DFT results

We ran DFT (r2SCAN) on WTiHf [Imma] and found that its n(Hf 5d) per atom summed over filled states is 3.0, its Hf 5d-band center vs. E_F (occupied states) is -1.20 eV, its n(Ti 3d) per atom summed over filled states is 2.9, its Ti 3d-band center vs. E_F (occupied states) is -1.17 eV, its n(W 5d) per atom summed over filled states is 5.2 and its W 5d-band center vs. E_F (occupied states) is -1.72 eV.

When Sr4Pd [I4/mmm] is calculated with r2SCAN+rVV10, the n(Pd 4d) per atom summed over filled states is 9.7 and the Pd 4d-band center vs. E_F (occupied states) is -2.98 eV.

When C12H14CoN4O6 [P-1] is calculated with r2SCAN+rVV10, the energy above the convex hull is 177 meV atom⁻¹, the cohesive energy E_c is 4.91 eV/atom and the mass per unit volume is 1.81 g/cm³.

When CaMgSn [P4/nmm] is calculated with r2SCAN shifted to the HSE06 gap, the theoretical absorption onset relative to the band gap is 0.36 eV, the photon energy at which the direct absorption coefficient reaches 10 μm⁻¹ is 1.73 eV, the direct absorption coefficient at 589 nm is 48 per μm and the limiting efficiency of a 0.5-micrometre-thick solar cell based on the direct absorption spectrum is 0.5 %.

We ran DFT (r2SCAN) on In2NiSr6 [P21/c] and found that its average volume per atom is 39 Å^3/atom.

We ran DFT (r2SCAN) on In2TiMg [P4/mmm] and found that its main component V_zz of the EFG tensor at Mg is -0.09 ×10²¹ V/m², its (V_xx − V_yy)/V_zz at the Mg site is 0.99, its size of the Mg NMR quadrupolar coupling C_Q is 0.439 MHz, its highest Mg NQR frequency is 0.116 MHz, its main component V_zz of the EFG tensor at Ti is -2.54 ×10²¹ V/m² and its (V_xx − V_yy)/V_zz at the Ti site is 0.39.

When HfRb3S3 [C2/m] is calculated with r2SCAN+rVV10 shifted to the HSE06 gap, the theoretical absorption onset relative to the band gap is 0.22 eV, the photon energy at which the direct absorption coefficient reaches 10 μm⁻¹ is 1.11 eV, the direct absorption coefficient at 589 nm is 5.3 per μm and the limiting efficiency of a 0.5-micrometre-thick solar cell based on the direct absorption spectrum is 20.9 %.

When Pt2Mo3N [P4132] is calculated with DFT (r2SCAN) (remark: metallic, and in good metals electrons carry most of the heat), the Pugh's ratio B/G is 2.26, the compressional wave velocity is 5.95 km/s, the S-wave velocity V_S is 3.14 km/s, the mean sound speed is 3.51 km/s, the Debye characteristic temperature is 440 K and the minimum phonon thermal conductivity is 1.2 W/(m K).

When Al3Au4Zr [R-3m] is calculated with DFT (r2SCAN) (remark: metallic, and in good metals electrons carry most of the heat), the Pugh's ratio B/G is 5.56, the compressional wave velocity is 3.83 km/s, the S-wave velocity V_S is 1.46 km/s, the mean sound speed is 1.66 km/s, the Debye characteristic temperature is 191 K and the minimum phonon thermal conductivity is 0.56 W/(m K).

We ran DFT (r2SCAN) on Pt3PdBa2 [R-3m] and found that its wavelength of the reflectance dip is 420 nm and its R at the reflectance dip is 36 %.

When ZnPt2Fe [I4/mmm] is calculated with DFT (r2SCAN), the interband part of Im ε(ω) at a photon energy of 3 eV is 19 and the interband part of Im ε(ω) at a photon energy of 5 eV is 6.7.

We ran DFT (r2SCAN) on In6AuLa [P4/mmm] and found that its elastic tensor component C11 is 67.6 GPa, its elastic tensor component C12 is 62.1 GPa, its elastic tensor component C13 is 49.6 GPa, its elastic tensor component C33 is 94.2 GPa, its elastic tensor component C44 is 22.8 GPa and its elastic tensor component C66 is 19.5 GPa.

We ran r2SCAN+rVV10 on FrGaP [Immm] and found that its CIE 1976 lightness is 55, its CIELAB red-green coordinate a* is 0.00, its b* coordinate in CIELAB colour space is -4 and its colour coordinate C* (CIELAB) is 4.

We ran r2SCAN+rVV10 on C12H26N6O8 [P-1] and found that its electron effective mass along an axis tilted 4 degrees from [110] is 1.3 m₀, its electron effective mass along an axis tilted 7 degrees from [1−11] is 1.4 m₀ and its electron effective mass along an axis tilted 30 degrees from [10−1] is 4.3 m₀.

When MgSc2SiC [P4/mmm] is calculated with DFT (r2SCAN), the distance between the nearest magnesium and carbon atoms is 2.11 Å, the distance between the nearest scandium and carbon atoms is 2.23 Å and the distance between the nearest scandium and silicon atoms is 3.07 Å.

We ran DFT (r2SCAN) on AlPtRhMg [F-43m] and found that its PDOS(E_F) of rhodium 4d orbitals per eV per atom of Rh is 0.77, its PDOS(E_F) of platinum 5d orbitals per eV per atom of Pt is 0.32 and its PDOS(E_F) of aluminum 3p orbitals per eV per atom of Al is 0.36.

We ran r2SCAN shifted to the HSE06 gap on tetragonal Ruddlesden-Popper Hf2Sr3O7 and found that its photon energy at which the direct absorption coefficient reaches 1 μm⁻¹ is 5.97 eV, its theoretical absorption onset relative to the band gap is 0.70 eV, its photon energy at which the direct absorption coefficient reaches 10 μm⁻¹ is 6.18 eV, its direct absorption coefficient at 589 nm is 0.00 per μm and its limiting efficiency of a 0.5-micrometre-thick solar cell based on the direct absorption spectrum is 0.0 %.

We ran hybrid DFT (HSE06) on TiZr2Te6 [C2/m] and found that its theoretical SOC-corrected band gap is 0.00 eV.

We ran r2SCAN+U on CrVO4-type titanium(III) phosphate [Cmcm] and found that its net spin moment is 0.0 μB/atom.

When Zn3Nb4Y2C3 [C2/c] is calculated with DFT (r2SCAN), the main component V_zz of the EFG tensor at Y is 7.95 ×10²¹ V/m² and the (V_xx − V_yy)/V_zz at the Y site is 0.18.

When Ra2FeTaO6 [Fm-3m] is calculated with r2SCAN+U, the E_f is -2.9 eV/atom.

We ran r2SCAN+rVV10 on Bi4SnLa8Te3 [R-3m] and found that its bulk modulus K is 55 GPa.

When WP2O8 [P-3m1] is calculated with r2SCAN+rVV10, the E(VB) − E(VB−1) is 0.00 eV.

We ran r2SCAN+rVV10 shifted to the HSE06 gap on Sr(OH)Br·4H2O [P-1] and found that its zero-frequency electronic refractive index is 1.59, its ion-clamped dielectric constant is 2.54, its refractive index at a wavelength of 589 nm is 1.61, its long-wavelength refractive-index anisotropy is 0.017, its birefringence at a wavelength of 589 nm is 0.019 and its Abbe number V_d is 50.